tetragonal MgTeO₄ (I4̄, no. 82) | HSE06 hybrid DFT | atomic volume 23 Å^3/atom
monoclinic Rb₂SrCd₂S₄ (C2/m, no. 12) | r2SCAN meta-GGA | static εr 10